DFT results

the study of a defect (r²SCAN+rVV10, against HSE06's band edges) predicts that an interstitial hydrogen atom in β-indium(II) selenide [No. 194] has a defect formation energy at mid-gap under the most favorable growth conditions of 1.78 eV.

the study of a defect (r²SCAN+rVV10, against HSE06's band edges) predicts that fluorine on the oxygen site in senarmontite (antimony sesquioxide) has a defect formation energy at mid-gap under the most favorable growth conditions of 0.06 eV.

the study of a defect (r²SCAN+rVV10, against HSE06's band edges) predicts that an interstitial hydrogen atom in As4CdSi2Zn [No. 82] has a defect formation energy at mid-gap under the most favorable growth conditions of 1.84 eV.

the study of a defect (r²SCAN, against HSE06's band edges, with one trapped carrier's self-interaction removed) predicts that an oxygen monovacancy in AgAl6GaIn8O24 [No. 187] has a defect formation energy at mid-gap under the most favorable growth conditions of 1.39 eV.

the study of a defect (r²SCAN, against HSE06's band edges) gives iron on the cobalt site in cobalt sulfoantimonide (CoSbS) [No. 198] a defect formation energy at mid-gap under the most favorable growth conditions of 0.73 eV.

the study of a defect (r²SCAN, against HSE06's band edges) gives arsenic on the sulfur site in GaRbS4Zn2 [No. 15] a defect formation energy at mid-gap under the most favorable growth conditions of 1.06 eV.

the study of a defect (r²SCAN, against HSE06's band edges) predicts that aluminum on the titanium site in N2O3Ti3 [No. 12] has a defect formation energy at mid-gap under the most favorable growth conditions of 1.19 eV.

the study of a defect (r²SCAN+rVV10, against HSE06's band edges) gives an interstitial hydrogen atom in As9Ga8In2P [No. 1] a defect formation energy at mid-gap under the most favorable growth conditions of 2.09 eV.